DFT results

| Compound | Space group | Case | Functional | Remark | Acceptor ionization energy ΔEA from the valence band edge [eV] | Ionization energy of the deepest defect level, measured from the nearer band edge [eV] |
|---|---|---|---|---|---|---|
| Cu2CdSnSeS3 | Cm | phosphorus in an interstitial position | a hydrogen-like model (on r2SCAN's band mass) | a hydrogen-like estimate | 0.06 | 0.06 |